DFT results

formula & symmetry & method & compression modulus [GPa] \\
\hline
hexagonal IrCuAl$_2$ & P$\bar{6}$m2 & HSE06 & 152 \\
hexagonal Ti$_4$SbN$_2$S & P$\bar{6}$m2 & PBEsol & 175 \\
tetragonal YOs$_2$Al$_2$B & P4/mmm & PBEsol & 172 \\
rhombohedral K$_2$PbSnCl$_6$ & R3 & PBEsol & 21 \\